Sr4CuCoN4 (C2/m), (100) surface, 12.4 Å film
functional: r²SCAN
mean nearest-neighbour distance: 2.095 Å
slab thickness between the outermost nuclei: 10.10 Å
closest atom–atom distance: 1.666 Å

ordered InAs0.5Sb0.5 (P-4m2, no. 115), substitutional tin on the arsenic site, substitution level 1/8
functional: r²SCAN
computed E_gap (HOMO-LUMO): 0.000 eV